First-principles data

crystal & symmetry & method & result \\
\hline
Cr(SeO3)F & P-1 & r²SCAN+U & average phonon frequency of the Cr atoms 315 cm^-1; average phonon frequency of the Se atoms 260 cm^-1; average phonon frequency of the O atoms 455 cm^-1; average phonon frequency of the F atoms 301 cm^-1 \\
Li4Sm3Ge4 & Immm & r2SCAN & average phonon frequency of the Li atoms 377 cm^-1; average phonon frequency of the Sm atoms 99 cm^-1; average phonon frequency of the Ge atoms 140 cm^-1 \\
Ca2SnTe3 & Immm & r²SCAN+rVV10 & average phonon frequency of the Ca atoms 157 cm^-1; average phonon frequency of the Sn atoms 73 cm^-1; average phonon frequency of the Te atoms 88 cm^-1 \\
BaRh(PO4)2 & C2/m & r2SCAN & average phonon frequency ⟨ω⟩ 463 cm^-1; Debye temperature from the first moment of the phonon density of states 889 K; width of the largest phonon bandgap 196 cm^-1; zero-point energy 86.2 meV atom⁻¹; cV(298 K) 0.466 J g⁻¹ K⁻¹ \\
Fe3Ge2O8 & P21/c & r²SCAN+U & average phonon frequency of the Fe atoms 232 cm^-1; average phonon frequency of the Ge atoms 296 cm^-1; average phonon frequency of the O atoms 465 cm^-1 \\
Mg2Ir5ZnB2 & P4/mbm & r2SCAN & average phonon frequency of the Mg atoms 255 cm^-1; average phonon frequency of the Ir atoms 130 cm^-1; average phonon frequency of the Zn atoms 212 cm^-1; average phonon frequency of the B atoms 515 cm^-1 \\
PdGaF6 & P-1 & r2SCAN & average phonon frequency of the Pd atoms 227 cm^-1; average phonon frequency of the Ga atoms 246 cm^-1; average phonon frequency of the F atoms 317 cm^-1 \\
Pt2SeS3 & C2/m & r²SCAN+rVV10 & average phonon frequency of the Pt atoms 153 cm^-1; average phonon frequency of the Se atoms 184 cm^-1; average phonon frequency of the S atoms 295 cm^-1 \\
Ag2SnTe2S & Cmc21 & r²SCAN+rVV10 & average phonon frequency ⟨ω⟩ 118 cm^-1; Debye temperature from the first moment of the phonon density of states 227 K; width of the largest phonon bandgap 30 cm^-1; zero-point energy 22.0 meV atom⁻¹; cV(298 K) 0.232 J g⁻¹ K⁻¹ \\
SrGaGeH & P3m1 & r2SCAN & average phonon frequency of the Sr atoms 109 cm^-1; average phonon frequency of the Ga atoms 165 cm^-1; average phonon frequency of the Ge atoms 158 cm^-1; average phonon frequency of the H atoms 985 cm^-1 \\
Dy2O3 & Ia-3 & r2SCAN & average phonon frequency of the Dy atoms 147 cm^-1; average phonon frequency of the O atoms 411 cm^-1 \\
Cr3Sn2Se8 & C2/m & r2SCAN & average phonon frequency of the Cr atoms 209 cm^-1; average phonon frequency of the Sn atoms 114 cm^-1; average phonon frequency of the Se atoms 139 cm^-1 \\
BaBi6O4(PO4)4 & P-1 & r2SCAN & average phonon frequency of the Ba atoms 114 cm^-1; average phonon frequency of the Bi atoms 100 cm^-1; average phonon frequency of the P atoms 627 cm^-1; average phonon frequency of the O atoms 456 cm^-1 \\
β-AgGaO2 & - & r2SCAN & average phonon frequency of the Ag atoms 74 cm^-1; average phonon frequency of the Ga atoms 245 cm^-1; average phonon frequency of the O atoms 440 cm^-1 \\
Mn3Ni5 & Cmmm & r2SCAN & average phonon frequency of the Mn atoms 215 cm^-1; average phonon frequency of the Ni atoms 202 cm^-1 \\
HgAs2 & P-3m1 & r²SCAN+rVV10 & average phonon frequency of the Hg atoms 22 cm^-1; average phonon frequency of the As atoms 163 cm^-1 \\
GdBi2O4Cl & P4/mmm & r2SCAN & average phonon frequency of the Gd atoms 132 cm^-1; average phonon frequency of the Bi atoms 114 cm^-1; average phonon frequency of the O atoms 389 cm^-1; average phonon frequency of the Cl atoms 113 cm^-1 \\
HgCd2S3 & Cmc21 & r²SCAN+rVV10 & average phonon frequency of the Hg atoms 57 cm^-1; average phonon frequency of the Cd atoms 99 cm^-1; average phonon frequency of the S atoms 247 cm^-1 \\
BaAg2SiSeS3 & Cm & r2SCAN & average phonon frequency of the Ag atoms 64 cm^-1; average phonon frequency of the Ba atoms 78 cm^-1; average phonon frequency of the Si atoms 383 cm^-1; average phonon frequency of the Se atoms 143 cm^-1; average phonon frequency of the S atoms 235 cm^-1 \\
K2TeCl6 & P21/c & r²SCAN+rVV10 & average phonon frequency of the K atoms 97 cm^-1; average phonon frequency of the Te atoms 141 cm^-1; average phonon frequency of the Cl atoms 141 cm^-1 \\
Sr3AgF7 & Cmcm & r2SCAN & average phonon frequency of the Ag atoms 80 cm^-1; average phonon frequency of the Sr atoms 143 cm^-1; average phonon frequency of the F atoms 237 cm^-1 \\
Fe2Se3S & Pm & r2SCAN & average phonon frequency of the Fe atoms 267 cm^-1; average phonon frequency of the Se atoms 204 cm^-1; average phonon frequency of the S atoms 302 cm^-1 \\
ZrTiS4 & C2/m & r²SCAN+rVV10 & average phonon frequency of the Zr atoms 152 cm^-1; average phonon frequency of the Ti atoms 184 cm^-1; average phonon frequency of the S atoms 251 cm^-1 \\
Na3BaSr2Sb3 & Amm2 & r²SCAN+rVV10 & average phonon frequency of the Na atoms 158 cm^-1; average phonon frequency of the Ba atoms 79 cm^-1; average phonon frequency of the Sr atoms 96 cm^-1; average phonon frequency of the Sb atoms 90 cm^-1 \\